Computed values

PBEsol (partly with r2SCAN force constants) + T-matrix gives the point defect Sb_C in 4H-SiC (space group P6₃mc) (4H polytype, hexagonal (h) C site, neutral, 1 unpaired electron) (remark: not checked against measurements; leaves out scattering by the defect's spin or reorientation; from a small supercell, whose images affect the defect strongly; sensitive to a small gap between the defect's levels) a lowest resonance frequency in phonon scattering from the phase shifts, including broad resonances of 2.2 THz.